First-principles data

We ran r2SCAN+rVV10//rev-vdW-DF2 on RuH(PF3)3* dissociation to RuH(PF3)2* + PF3* on RuAl(100)-Al (remark: this method puts whole depositions too far uphill; an adsorbate has partly split) and found that its ΔrE for separately adsorbed species is -0.42 eV.
We ran HSE06 on r2SCAN geometries on a Ga atom (bonded to 5 O; 3.72 Å from the defect) at interstitial H (charge -1; as a hydroxyl; nearest metals Ga at 2.4 Å, Ga at 2.6 Å, Ga at 2.7 Å, Ga at 2.8 Å and Ga at 2.9 Å) in a-Ga2O3 (remark: such values missed their lab check; a learned potential made the glass; metals trap two of the electrons, and in HSE06 such forms are almost never as stable as charge +1; includes a lasting rearrangement of the glass) and found that its C_Q(⁷¹Ga) is 9.2 MHz.